Computed values

r²SCAN run on germanium diffusion in bulk face-centered cubic rhodium (remark: this method missed its lab check) finished: Em of the substitutional Ge–Rh vacancy pair = 1.48 eV